Calculated properties

| compound | space group | functional | result |
|---|---|---|---|
| monoclinic K₃La₂CeO₆ | C2/m | r2SCAN+U | other spins edge below the valence band top 2.95 eV; other spins edge above the conduction band bottom 0.06 eV |
| hexagonal Zr₃C₂Bi | P6₃/mmc | r²SCAN | resistivity times mean free path along worst axis 47.9 ×10⁻¹⁶ Ω m² |
| rhombohedral Ba₃Cr(BO₃)₃ | R3̄ | r2SCAN+U | computed least direct gap 3.25 eV |
| hexagonal Ca(SH)Br | P6₃mc | r2SCAN+rVV10 | energy above hull 29 meV/atom; cohesive energy 3.80 eV/atom; density 2.61 g/cm³ |
| tetragonal Sc₄Mg₃Au | P4/mmm | r²SCAN | width of hyperbolic range 0.00 eV; mean interband ε2 from 800 to 2500 nm 24 |
| LaAgZn2 | F-43m | r²SCAN | absorption of a small sphere in water (400 to 700 nm) 23 μm²/μm³; absorption of a small sphere in water (700 to 1350 nm) 3.5 μm²/μm³ |
| monoclinic Mg₂Pt₂In | C2/c | r²SCAN | plasma frequency 4.21 eV; rms Fermi velocity 6.86 ×10⁵ m/s; resistivity times mean free path 20.9 ×10⁻¹⁶ Ω m²; lowest plasma frequency 3.47 eV; highest plasma frequency 5.04 eV; resistivity times mean free path along best axis 15.7 ×10⁻¹⁶ Ω m² |
| rhombohedral Sr₂AgN | R3m | HSE | computed band gap 0.2 eV |
| cubic BaNi₄Bi₁₂ | Im3̄ | r2SCAN+rVV10 | states at Fermi level with spin-orbit coupling 0.62 per eV per atom |
| monoclinic EuHf(PO₄)₂ | C2/m | r²SCAN | energy of formation -3.0 eV/atom |
| TiV3O8 | P1 | r2SCAN+U | mean electron mass 3.50 m_e |
| tetragonal LaPtAgAl₂ | P4/nmm | r²SCAN | electrons per atom (filled shells, La 5d) 2.1; band centre from the Fermi level (filled shells, La 5d) -2.26 eV; electrons per atom (filled shells, La 4f) 0.2; band centre from the Fermi level (filled shells, La 4f) -1.81 eV; electrons per atom (filled shells, Pt 5d) 9.0; band centre from the Fermi level (filled shells, Pt 5d) -3.74 eV |